Simulation summary

Crystal	Space group	System	Functional	Remark	Result
MgCdSc3Ag	I4/mmm	-	r2SCAN+SOC	-	D(E) averaged from about 0.4 eV below to about 0.4 eV above E_F 0.872 states/eV per atom
MnPt2Zr	Pmmm, orthorhombic	-	r2SCAN-L	not the ground state	D(E) averaged from about 0.4 eV below to about 0.4 eV above E_F 0.746 states/eV per atom; maximum atom-resolved spin moment 2.856 Bohr magnetons
Mo2PdPt7W2	Pmm2, orthorhombic	ε_biax = -0.75% in the (001) plane	BEEF-vdW	-	D(E) averaged from about 0.4 eV below to about 0.4 eV above E_F 0.573 states/eV per atom
Se7Sr3Zr2	I4/mmm, tetragonal	constrained to the Sr3Ru2Se7 lattice	GAM	-	D(E) averaged from about 0.4 eV below to about 0.4 eV above E_F 0.146 states/eV per atom